Computed values

Crystal  Space group  System  Functional  Result
K2NaBi  P6_3/mmc  (0001) biaxial strain, ε = -2%  MACE-MPA-0 (machine-learned potential)  strain-induced change in total energy 3.683 meV atom⁻¹; average in-plane stress (tensile positive) -0.720 GPa
Cs3Rb2CuSb2  R-3m  applied [0001]–[11-20] shear of +3%  PBEsol  strain-induced change in total energy 0.492 meV atom⁻¹; shearing stress 0.131 GPa
α-quartz SiO2  P3_221  +0.5% uniaxial deformation along [0001]  non-SCC DFTB (tight binding)  strain-induced change in total energy 0.066 meV atom⁻¹; tension-positive uniaxial stress 0.340 GPa
GeSi2  P-3m1  +3% biaxial strain in the (0001) plane  Tersoff (force field)  strain-induced change in total energy 22.86 meV atom⁻¹; average in-plane stress (tensile positive) 5.605 GPa
CuCd2InSe4  Cm  +2% biaxial strain in the (010) plane  BEEF-vdW  strain-induced change in total energy 4.783 meV atom⁻¹; average in-plane stress (tensile positive) 1.365 GPa
α-AgGaO2  R-3m  +4.5% shear strain between [1-100] and [11-20]  r2SCAN  strain-induced change in total energy 6.338 meV atom⁻¹; shearing stress 3.755 GPa
Y2NBi  P4/nmm  +2% biaxial strain in the (110) plane  PET-OMAD-S (machine-learned potential)  strain-induced change in total energy 9.489 meV atom⁻¹; average in-plane stress (tensile positive) 3.190 GPa
Li2AlGaI8  C2  +1.5% uniaxial deformation along [001], cell otherwise fixed  SevenNet-l3i5 (machine-learned potential)  strain-induced change in total energy 0.192 meV atom⁻¹; tension-positive uniaxial stress 0.087 GPa
hexagonal WSi2  P6222  +0.8% uniaxial strain along [11-20]  PBEsol  strain-induced change in total energy 1.031 meV atom⁻¹; tension-positive uniaxial stress 3.088 GPa
Ca2SSe  P4/mmm  (001) biaxial strain, ε = +0.75%  PET-OMat-S+D3(BJ) (machine-learned potential)  strain-induced change in total energy 1.148 meV atom⁻¹; average in-plane stress (tensile positive) 1.003 GPa
Cu2ZnSnS4  I-4  -4.5% uniaxial deformation along [001], cell otherwise fixed  PBEsol+D3(BJ)  strain-induced change in total energy 14.54 meV atom⁻¹; tension-positive uniaxial stress -5.353 GPa
CrMo3Ru2  R-3m  +2.4% biaxial strain in the (11-20) plane, other dimensions held  r2SCAN+SOC  strain-induced change in total energy 29.87 meV atom⁻¹; average in-plane stress (tensile positive) 12.79 GPa